DFT results

tetragonal ordered Zr₀.₅Ti₀.₅PtNiCd (space group P4̄m2) (2:2 superlattice) was studied in PBEsol, where its average DOS within approximately ±0.4 eV of the Fermi level equals 0.741 states/eV per atom.
Within LDA, orthorhombic Pt₂FeCr (space group Pmm2) (remark: not the ground state) is found to have an average DOS within approximately ±0.4 eV of the Fermi level of 1.258 states/eV per atom, a DOS spin polarization near EF of -2.53 % and a maximum atom-resolved spin moment of 3.124 Bohr magnetons.